According to HISS, a nanosheet of Zr2VSe6 has a largest spin moment on one atom of 1.201 μB. At the HSE level, ScAgSe2(100) (P2_12_12_1) (6.0 Å thick layer) shows a surface energy of 0.57 J/m². According to PET-OMat-S (machine-learned potential), Ru3Cu2Al5 (P2/m) has an energy of formation of -0.57 eV per atom. According to r²SCAN, a neutral Si interstitial in Zr5TaSi4 (P4/m) (30-atom cell) has a largest shift of a host atom of 0.467 Å. At the HSE level, MgZn2SSe2(11-20) (P3m1) (4.0 Å thick layer) shows a surface energy of 0.32 J/m². At the GGA-PBEsol level, the neutral carbon self-interstitial in Ti2NbC2N (I4mm) (pure-element reservoirs, 30-atom supercell) shows a defect formation energy of 4.41 eV. According to GGA-PBEsol, In2AlSb3 (Pmmn) has a density of states within about 0.4 eV of the Fermi level of 0.347 states/eV per atom. According to r2SCAN+rVV10, Mo substituting for Ti in TiIrRhIn (I-4m2) (1 in 8) has a substitution energy of 2.63 eV.